Computed values

compound; system; functional; distance between Re and its nearest neighbor As in the +2 charge state [Å]; Re displacement from the ideal lattice site, charge state +2 [Å]; distance between Re and its nearest neighbor As in the +1 charge state [Å]; Re displacement from the ideal lattice site, charge state +1 [Å]; distance between Re and its nearest neighbor As in the 0 charge state [Å]; Re displacement from the ideal lattice site, charge state 0 [Å]
zincblende InAs; In-site Re (ReIn); r²SCAN+rVV10; 2.40; 0.05; 2.41; 0.04; 2.41; 0.03